{"compound": "amorphous Ge23Sb21S30Se26", "method": "r2SCAN with HSE06's shift", "remark": "a learned potential made the glass; this method failed a lab check: Tauc gap, between like materials", "calculated Tauc gap [eV]": 1.41}
{"compound": "glassy SiYOxNy (Si:Y = 63:37, O:N = 73:27)", "method": "r2SCAN with HSE06's shift", "remark": "a learned potential made the glass", "calculated Tauc gap [eV]": 4.93, "refractive index at 633 nm": 1.838}